DFT results

rhombohedral Al₂As₃In₂P (space group R3m), applied [11̄00]–[112̄0] shear of +1.12%; PBEsol; calculated Eg^dir: 0.630 eV
tetragonal InMo₃ (space group P4/mmm); r2SCAN; electronic density of states near the Fermi level (within about 0.2 eV): 0.597 states/eV per atom; average vF: 3.485 10⁵ m/s; direction-averaged Drude plasma frequency: 3.723 eV; Drude ħω_p (ab-plane component): 3.987 eV; Drude ħω_p (c-axis component): 3.129 eV; direction-averaged ρλ: 15.20 10⁻¹⁶ Ω m²
MgZn3Zr4Rh4 (space group I4mm), -2.4% uniaxial strain along [001]; HSE12s; electronic density of states near the Fermi level (within about 0.4 eV): 0.481 states/eV per atom; E(ε) − E(0): 3.766 meV atom⁻¹; axial stress under uniaxial loading (tensile positive): -3.245 GPa
trigonal PbSe₃TeZn₃ (space group P3m1); PBEsol; electron effective mass m*: 0.75 m₀